Computed values

* monoclinic ordered Hf0.5ZrTi0.5N (Pm): r2SCAN bulk resistivity at room temperature 34 micro-ohm cm
* rhombohedral YGaSe3 (R3m): LDA (remark: doubtful: it includes the strain energy of another functional's geometry) heat of formation -1.2 eV atom⁻¹